GGA-PBEsol run on BeSrSbH (P3m1) finished: formation energy = -0.6 eV/atom
GGA-PBEsol run on Al6P2AsSb3 (P3m1), -3% biaxial strain in the (11-20) plane finished: volume = 24 Å³/atom
WC run on CrPt3 (Pm-3m), on the lattice of CrAu3 finished: density of states within about 0.2 eV of the Fermi level = 1.675 states/eV per atom, mean Fermi velocity = 2.588 10⁵ m/s, spin polarisation near the Fermi level = 52.13 %, largest spin moment on one atom = 3.199 μB; vs lab value: unstrained CrPt3 (Pm-3m): ordered moment 2.22 μB (for Cr, 300 K, ordered alloy)
PET-OMAD-S (machine-learned potential) run on A15 Mo3Pt (Pm-3n) finished: longitudinal speed of sound in a polycrystal = 5.503 km/s, transverse speed of sound in a polycrystal = 2.725 km/s, elastic Debye temperature = 367.6 K